First-principles data

Within PBEsol, Sn2Mn3S3Se2 [R3m] is found to have an E_form of -0.2 eV per atom. Within PBEsol, In3P2Sb [P31m] is found to have an E_form of -0.1 eV per atom. Within PET-OMat-S (machine-learned potential), intermetallic Zr3Rh [Pm-3n] is found to have an E_form of -0.3 eV per atom. Within r2SCAN+rVV10, SnGe2O3 [P21/m] is found to have an E_form of -1.3 eV per atom. Within HSE06, BaCa3O4 (barium calcium oxide) [Cmmm] is found to have an E_form of -2.8 eV per atom. ZrHfSe2Te2 [P2/m] was studied in rVV10, where its E_form equals -1.0 eV per atom. Cu3AlTe4 (copper aluminum telluride) [I-42m] was studied in r2SCAN, where its E_form equals -0.3 eV per atom. Ca2FeRu3Si2P2 [Iba2] was studied in PET-OMat-S (machine-learned potential), where its E_form equals -0.8 eV per atom. Within r2SCAN, FeAlGe (iron aluminum germanide) [P4/nmm] is found to have an E_form of -0.1 eV per atom. intermetallic Ba2CdGa7 [P-4m2] was studied in PET-OMat-S (machine-learned potential), where its E_form equals -0.4 eV per atom. Within PBEsol, CaLaY2Te4 (calcium lanthanum yttrium telluride) [P2/m] is found to have an E_form of -1.5 eV per atom. TaWSi4 (tantalum tungsten silicide) [P4/nmm] was studied in MACE-MPA-0 (machine-learned potential), where its E_form equals -0.4 eV per atom. Within HSE06, Hf8Si [I4/mmm] is found to have an E_form of -0.1 eV per atom. Within BEEF-vdW, ZrGeSi4N8 [I-4] is found to have an E_form of -0.8 eV per atom. YScCTe [P63mc] was studied in r2SCAN, where its E_form equals -1.1 eV per atom. intermetallic Mn2Fe2PdNi3 [C2/m] was studied in PET-OMat-S (machine-learned potential), where its E_form equals 0.0 eV per atom. Within r2SCAN, InMoW2Se3 (indium molybdenum tungsten selenide) [P21/m] is found to have an E_form of -0.4 eV per atom. intermetallic ScAuAg [I4mm] was studied in LDA, where its E_form equals -0.6 eV per atom. Sb2Ga2S5Se [C2] was studied in r2SCAN, where its E_form equals -0.4 eV per atom. RbAlS2 (rubidium aluminum sulfide) [C2/c] was studied in r2SCAN, where its E_form equals -1.5 eV per atom. Within r2SCAN+rVV10, Pt2AgCu3 [P4/mmm] is found to have an E_form of -0.1 eV per atom. Ru3PtNi2 [Pmma] was studied in rSCAN (remark: doubtful: it includes the strain energy of another functional's geometry), where its E_form equals 0.2 eV per atom. intermetallic Fe9Co2Ni [P4/mmm] was studied in LDA, where its E_form equals 0.0 eV per atom. YSiGe [P63/mmc] was studied in r2SCAN+SOC, where its E_form equals -0.5 eV per atom.